DFT results

1. zincblende SiC, niobium substituting for silicon, net charge +1 e: r2SCAN + T-matrix (remark: not checked against measurements; the defect's scattering is probably a little low; a weak resonance can come from the cell's size) resonance frequency for phonon scattering 5.1 THz